Computed values

We ran PBE on alpha-NbPd3 and found that its average DOS within approximately ±0.2 eV of the Fermi level is 0.493 states/eV per atom and its average electron speed at the Fermi level is 4.416 10⁵ m/s.
When Ti3AlC (Pm-3m) (-2.25% biaxial strain in the (001) plane, other dimensions held) is calculated with optB88-vdW, the average DOS within approximately ±0.2 eV of the Fermi level is 0.584 states/eV per atom.